- CoGa₃(111)/hexagonal BN(0001) interface: r²SCAN+rVV10 (remark: this method failed a lab check: work of separation) work of separation 0.351 J/m²
- F-43m SiC(110) on F-43m AlP(110): r²SCAN+rVV10 work of separation 2.46 J/m², shortest distance across 1.91 Å, interface dipole 0.309 eV
- P42/mnm TiO2(110) on I41/amd ScVO4(101), fit 3: r²SCAN+rVV10 work of separation 0.745 J/m², shortest distance across 1.91 Å, interface dipole 0.745 eV
- Ir(111)/Pt₂Si(101) interface: r²SCAN+rVV10 work of separation 3.19 J/m², shortest distance across 2.32 Å, contact potential 0.607 eV
- NaCl(110)/SnS(100) interface: r²SCAN+rVV10 work of separation 0.293 J/m², shortest distance across 3.05 Å, interface dipole 0.265 eV
- Fm-3m YSb(100) on Fm-3m Co2FeAl(100): r²SCAN+rVV10 work of separation 2.29 J/m², shortest distance across 2.45 Å, contact potential -0.110 eV
- MgCl₂(0001)/MgAs₄(100) interface: r²SCAN+rVV10 work of separation 0.122 J/m², shortest distance across 2.83 Å, interface dipole -0.465 eV
- Mo(111)/Pt₂Si₃(0001) interface: r²SCAN+rVV10 work of separation 4.23 J/m², shortest distance across 2.45 Å, contact potential -0.412 eV
- Rh(001)/CuAlO₂(01−12) (delafossite type) interface: r²SCAN+rVV10 (remark: this method failed a lab check: a work of adhesion's change between two substrates) work of separation 1.66 J/m², work of adhesion (at most twice the metal's surface energy) 1.66 J/m², contact angle 117 degrees
- NaCl(100)/Cu₃NbSe₄(110) interface, fit 3: r²SCAN+rVV10 work of separation 0.380 J/m², shortest distance across 2.27 Å, interface dipole -1.33 eV
- Pm-3m TiIr3(110) on F-43m AlP(110): r²SCAN+rVV10 (remark: this method failed a lab check: work of separation) work of separation 3.85 J/m²
- LiCl(100)/GeS(100) interface: r²SCAN+rVV10 work of separation 0.253 J/m², shortest distance across 3.43 Å, interface dipole 0.110 eV
- Fm-3m HfN(100) on I41/amd WB(001): r²SCAN+rVV10 work of separation 3.95 J/m², shortest distance across 2.59 Å, contact potential -2.45 eV
- V₃Si(110)/SrTiO₃(110) interface: r²SCAN+rVV10 (remark: this method failed a lab check: work of separation) work of separation 2.55 J/m²
- MgF₂(101)/KO(111) interface: r²SCAN+rVV10 work of separation 0.242 J/m², shortest distance across 2.67 Å, interface dipole 0.104 eV
- In(001)/ZnF₂(100) interface: r²SCAN+rVV10 (remark: this method failed a lab check: work of separation) work of separation 0.304 J/m²